Computed values

organosilicate glass (SiCOH) with one methyl group to each Si (modelled as Si22C22O33H66), one Kr atom, at one cell's lowest site, centred 2.84 Å from the nearest atom of the undisturbed glass, closest contact Kr to H 2.95 Å by rev-vdW-DF2 on r²SCAN+rVV10 geometries (remark: not checked against measurements; the glass is a bond-switching model) → solution energy (from the free gas, negative if bound) -0.26 eV
α-quartz germania (P3$_1$21), phosphorus-yttrium pair (P$_{Ge}$–Y$_{Ge}$), charge +1, spin 1/2, about C1 symmetry, nucleus: Ge with 4 O at 1.71 to 1.77 Å, 4.04 Å from the atom with the most spin by PBEsol on HSE06 geometries (remark: a lower, rearranged state exists; the isotropic part lacks core polarization) → isotropic ⁷³Ge hyperfine coupling a 4.28 MHz, axial ⁷³Ge hyperfine coupling b (A∥ = a + 2b) -0.12 MHz
zircon-type ZrSiO$_4$, interstitial hydrogen, ground-state configuration along the migration path by HSE06 (remark: not checked against measurements) → relaxation volume (charge -1, Fermi level at the valence band top) 2.8 Å³, relaxation volume (charge -1, Fermi level at the conduction band bottom) -1.6 Å³
alpha-gallium(III) nitride, aluminum-manganese pair (Al$_{Ga}$–Mn$_{Ga}$), charge +1, spin 3/2, about C1 symmetry, nucleus: Al with 4 N at 1.88 to 1.90 Å, part of the defect, 3.21 Å from the atom with the most spin by PBEsol on HSE06 geometries (remark: the isotropic part lacks core polarization) → isotropic ²⁷Al hyperfine coupling a 7.73 MHz, axial ²⁷Al hyperfine coupling b (A∥ = a + 2b) 0.81 MHz
cubic yttria (Ia$\bar{3}$), bismuth on the yttrium site, charge -3, spin 1/2, on the Y site with 6 O at a mean 2.28 Å, about C1 symmetry, nucleus: Bi with 2 O at 2.36 to 2.41 Å, part of the defect and with the most spin by r²SCAN on HSE06 geometries (remark: this charge is never the stable one; the isotropic part lacks core polarization) → isotropic ²⁰⁹Bi hyperfine coupling a -1575 MHz, axial ²⁰⁹Bi hyperfine coupling b (A∥ = a + 2b) 625 MHz
the reaction SiF3I* → SiF3* + I* on Co/Si-terminated CoSi2(110) by harmonic transition-state theory on RPBE//rev-vdW-DF2 → log10 of the backward rate constant in s⁻¹ (300 °C, per site at unit coverages) 0.2, log10 of the reaction probability per collision from the gas (300 °C) -9.4
*CH$_3$CH(CH$_3$)OH → *CH$_3$C(CH$_3$)OH + *H on CO*-precovered Ir(111), 7.8 CO* nm⁻², cell cross-section 1.03 nm^2 by harmonic transition-state theory on r²SCAN+rVV10//rev-vdW-DF2 (remark: the same calculation in rev-vdW-DF2 missed its lab check on clean surfaces' barriers; the layer rearranges into a higher form than its reference, and a lower one may exist; the barrier may be too high, as the path starts above the reactants' lowest state; the barrier may be too low, as DFT didn't follow the whole path; may be too fast, as any rise to the separated fragments isn't counted) → log10 of the forward rate constant in s⁻¹ (200 °C) 6.6, log10 of the forward rate constant in s⁻¹ (300 °C) 7.8, log10 of the forward rate constant in s⁻¹ (400 °C) 8.6
interstitial H near the HfSiO$_4$/Si(001) interface, 0.1 Å into the Si from interface 2, the lower (001) face of Si against HfSiO4, bonded to 1 O at charge +1, bonded to 1 Si at charge -1 by HSE06 (remark: one site in one model; a metastable level; its rebonding leaves an atom further out short of a bond; this method missed its lab check) → transition level above valence band of amorphous HfSiO4 (0/-1) 3.84 eV, transition level below conduction band of amorphous HfSiO4 (0/-1) 2.06 eV